DFT results

crystal & symmetry & functional & result \\
\hline
Mg$_{2}$VO$_{3}$ & Immm & DFT-r2SCAN & volume 10 Å³ per atom \\
LiZn10GaGe8Se16S12 & C2 & DFT-HSE06 & theoretical band gap 2.8 eV \\